{"formula": "Pd2Cu3Ni2", "sg": "R3m", "xc": "EAM (force field)", "G_H [GPa]": 41.48, "Hill-averaged Young's modulus [GPa]": 113.0, "C11 [GPa]": 208.5, "C12 [GPa]": 107.9, "C13 [GPa]": 90.68, "C33 [GPa]": 231.4}
{"formula": "RhIn2", "sg": "Fm-3m", "xc": "PET-MAD-S 1.6 (machine-learned potential)", "polycrystalline longitudinal elastic wave velocity v_l [km s⁻¹]": 3.915, "speed of sound (shear waves, polycrystal) [km s⁻¹]": 1.644, "Debye temperature (elastic) [K]": 200.3}
{"formula": "Co1 Ir1 Rh1 V1", "sg": "Pmmm", "case": "(001) in-plane biaxial strain of +1.6%", "xc": "BLYP", "density of states N(E) averaged over approximately E_F ± 0.2 eV [states/eV per atom]": 0.692, "average Fermi velocity [10⁵ m/s]": 3.943}
{"formula": "ZrVS2Se2", "sg": "P-6m2", "xc": "PBEsol", "remark": "doubtful: it includes the strain energy of another functional's geometry", "formation enthalpy [eV/atom]": -0.95}
{"formula": "AgNCO", "sg": "R3m", "case": "on the lattice of NaNCO", "xc": "vdW-DF-cx", "directional harmonic mean hole mass ⟨1/m_h*⟩⁻¹ [m_0]": 1.144}
{"formula": "Nb3Cr5C4", "sg": "P4mm", "case": "spins alternating (110) planes", "xc": "r2SCAN", "magnetization M [μ_B/atom]": 0.00}
{"formula": "SrBi2O4", "sg": "C2/m", "case": "-2% biaxial strain in the (100) plane", "xc": "rev-vdW-DF2", "strain energy per atom [meV atom⁻¹]": 4.066, "average in-plane stress (σ_xx + σ_yy)/2 (tensile > 0) [GPa]": -1.559}
{"formula": "Al2 Mn1", "sg": "P4/mmm", "case": "constrained to the MnGa2 lattice", "xc": "optPBE-vdW", "bulk modulus B_0 [GPa]": 96}